Simulation summary

crystal & case & theory & remark & ΔE$_{B}$(O 1s, initial state) with respect to the pristine-film O average [eV] & initial-state O 1s core-level binding energy shift relative to the same atom in the defect-free structure [eV] \\
\hline
a-Ga-Zn-O (cation ratio Ga:Zn = 5:1) & O atom (bonded to 3 Ga and 1 Zn; 3.13 Å from the defect) at interstitial H (charge -1; as a hydroxyl; nearest metals Ga at 2.4 Å, Ga at 2.5 Å, Ga at 2.6 Å, Ga at 2.6 Å and Ga at 2.9 Å) & r²SCAN & not checked against measurements; a learned potential made the glass; metals trap two of the electrons; includes a lasting rearrangement of the glass; without the cell's charged background, about 0.2 eV higher per unit of positive charge; with the core hole its sign may differ & 0.56 & 0.28 \\
a-In-Ga-O (cation ratio In:Ga = 3:1) & O atom (bonded to 2 In and 1 Ga; 2.15 Å from the defect) at an O vacancy holding one H (charge +1; as H on metal; the missing O was bonded to 2 In and 2 Ga; nearest metals Ga at 1.9 Å, In at 2.3 Å, Ga at 2.4 Å, In at 2.5 Å and Ga at 3.4 Å) & r²SCAN & not checked against measurements; a learned potential made the glass; the structure isn't a minimum in HSE06; includes a lasting rearrangement of the glass; without the cell's charged background, about 0.2 eV higher per unit of positive charge; with the core hole its sign may differ & 0.18 & 0.49 \\
a-In-Ga-O (cation ratio In:Ga = 1:5) & O atom (bonded to 1 In and 2 Ga; 3.89 Å from the defect) at interstitial H (charge +1; as a hydroxyl; nearest metals Ga at 2.4 Å, In at 2.6 Å, Ga at 2.7 Å, Ga at 2.9 Å and Ga at 3.0 Å) & r²SCAN & not checked against measurements; a learned potential made the glass; without the cell's charged background, about 0.2 eV higher per unit of positive charge; with the core hole its sign may differ & 0.52 & 0.07 \\
amorphous phase of In-Ga-Zn-O with 3:1:2 cation stoichiometry & O atom (bonded to 2 In, 1 Ga and 1 Zn; 3.43 Å from the defect) at an O vacancy (charge +2; the missing O was bonded to 4 In; nearest metals In at 2.3 Å, In at 2.4 Å, In at 2.5 Å, In at 2.6 Å and Ga at 3.5 Å) & r²SCAN & not checked against measurements; a learned potential made the glass; without the cell's charged background, about 0.2 eV higher per unit of positive charge; with the core hole its sign may differ & 0.84 & 0.18 \\
amorphous phase of In-Ga-Zn-O with 1:3:2 cation stoichiometry & O atom (neighbours Ga at 1.91 Å (which has 4 O), Zn at 1.96 Å (4 O), Zn at 2.11 Å (4 O), In at 2.20 Å (5 O); 2.18 Å from the defect) at an O vacancy (charge +2; the missing O was bonded to 3 Ga and 1 Zn; nearest metals Ga at 2.1 Å, Ga at 2.3 Å, Ga at 2.3 Å, Zn at 2.4 Å and Ga at 3.0 Å) & r²SCAN & not checked against measurements; a learned potential made the glass; without the cell's charged background, about 0.2 eV higher per unit of positive charge; with the core hole its sign may differ & 0.89 & 0.92 \\
amorphous phase of In-Ga-Zn-O with 1:4:1 cation stoichiometry & O atom (bonded to 1 Ga and 2 Zn; 2.44 Å from the defect) at an O vacancy holding one H (charge -1; as H on metal; the missing O was bonded to 3 Ga and 1 Zn; nearest metals Ga at 1.5 Å, Ga at 1.8 Å, Zn at 2.2 Å, Ga at 2.4 Å and Zn at 3.4 Å) & r²SCAN & not checked against measurements; a learned potential made the glass; it may ionize in a larger cell; metals trap two of the electrons, and in HSE06 such forms are almost never as stable as charge +1; without the cell's charged background, about 0.2 eV higher per unit of positive charge; with the core hole its sign may differ & -1.17 & -0.33 \\
amorphous In-Ga-Zn oxide (In:Ga:Zn = 2:3:1) & O atom (bonded to 2 In, 1 Ga and 1 Zn; 2.47 Å from the defect) at an O vacancy holding two H (charge +2; as one H on metal and a hydroxyl; the missing O was bonded to 1 In and 2 Ga; nearest metals Ga at 1.9 Å, In at 2.1 Å, Ga at 2.5 Å, In at 3.1 Å and Ga at 3.5 Å) & r²SCAN & not checked against measurements; a learned potential made the glass; without the cell's charged background, about 0.2 eV higher per unit of positive charge; with the core hole its sign may differ & 0.19 & 0.18 \\
amorphous phase of In-Ga-Zn-O with 2:1:3 cation stoichiometry & O atom (bonded to 1 In, 1 Ga and 2 Zn; 3.15 Å from the defect) at an O vacancy (charge +2; the missing O was bonded to 3 In and 1 Zn; nearest metals In at 2.2 Å, Zn at 2.4 Å, In at 2.4 Å, In at 2.5 Å and Zn at 2.8 Å) & r²SCAN & not checked against measurements; a learned potential made the glass; without the cell's charged background, about 0.2 eV higher per unit of positive charge; with the core hole its sign may differ & -0.09 & 0.17 \\